First-principles data

Crystal & Space group & Case & Functional & Remark & Result & experiment \\
\hline
InAl2GaBAs5 & Cm & - & LDA & - & formation energy from the elements -0.19 eV/atom & - \\
tetragonal Au2NiSi & I4/mmm, No. 139 & - & vdW-DF3-opt2 & without LO-TO splitting & highest Γ-point phonon frequency 198 cm-1 & - \\
rhombohedral Al2HfMgO6 & R3, No. 146 & - & SevenNet-l3i5 (machine-learned potential) & - & compression modulus 179 GPa & - \\
trigonal AlBa2In3O8 & P3, No. 143 & - & PBEsol & - & conduction-band effective mass 0.32 m₀ & - \\
Be2SnGeAs4 & I-4 & - & PBEsol & - & compression modulus 71 GPa & - \\
rhombohedral GeSi3Sn6 & R3m, No. 160 & uniaxial [11-20] strain of -0.5% & LDA & - & cell volume per atom 27.4 Å³/atom & - \\
orthorhombic Au3NbTa & Cmcm, No. 63 & - & r²SCAN+D3(BJ) & - & cell volume per atom 17.1 Å³/atom & - \\
trigonal AlRh2Si2 & P-3m1, No. 164 & - & r2SCAN & without LO-TO splitting & highest Γ-point phonon frequency 380 cm-1 & - \\
orthorhombic IrLaPt & Imma, No. 74 & - & PBEsol & - & formation energy from the elements -0.87 eV/atom & - \\
tetragonal LuP2Ti2Zr & I4mm, No. 107 & - & r2SCAN & - & lowest optical-branch frequency at the BZ center (negative for an imaginary mode) 128.6 cm-1 & - \\
tetragonal InMnSn & I4mm, No. 107 & - & HSE06 & - & cell volume per atom 23.0 Å³/atom & - \\
monoclinic MgS2Te4Zn5 & Cm, No. 8 & - & r2SCAN & doubtful & hole effective mass (harmonic mean over directions) 0.299 m₀ & - \\
orthorhombic GeO8SiSn2 & Cmmm, No. 65 & - & PBEsol & - & compression modulus 226 GPa & - \\
tetragonal Au3Hf2Rh & P4mm, No. 99 & - & TM & - & cell volume per atom 17.4 Å³/atom & - \\
magnetite (Fe3O4) & Fd-3m, No. 227 & under 20 GPa pressure & PBEsol & doubtful: the run may have ended in a false, metastable or unconverged electronic or spin state & total magnetic moment per atom 0.86 μB/atom & Fe3O4 (Fd-3m) at ambient pressure: saturation moment per atom 0.586 μB (approximate) \\
rutile-type O2Zr & - & under biaxial strain of +1% in the (001) plane & HSE12s & - & calculated bandgap energy 5.45 eV & unstrained O2Zr (phase not stated): band gap 5.8 eV \\
tetragonal AgAlS4Zn2 & I-42m, No. 121 & - & HSE06 & - & calculated smallest valence-to-conduction band gap at the same k-point 3.095 eV & - \\
orthorhombic Co3NiRh2Ti2 & Fmmm, No. 69 & uniaxial [001] strain of -1.2% & PBEsol & - & cell volume per atom 11.9 Å³/atom & - \\
orthorhombic BaO3Sr2 & Immm, No. 71 & - & LDA & - & formation energy from the elements -2.86 eV/atom & - \\
cubic Ca4Ru & Pm-3m, No. 221 & - & PBEsol & - & formation energy from the elements 0.19 eV/atom & - \\
monoclinic AlZn3 & C2/m, No. 12 & under biaxial strain of -1% in the (010) plane & r²SCAN+D4 & - & density of states within about 0.2 eV of the Fermi energy 0.258 states/eV per atom; average Fermi velocity 14.08 10⁵ m/s & - \\
SiH3Br & Cmc21 & - & HSE06+D3 & - & longest center-to-vertex distance in the Br coordination polyhedron 2.239 Å & - \\
orthorhombic GeO4Si & Cmmm, No. 65 & - & PBEsol & - & cell volume per atom 8.7 Å³/atom & - \\
orthorhombic BeCdSSe & Pmn2_1, No. 31 & - & PBEsol & - & static relative permittivity 9.2 & - \\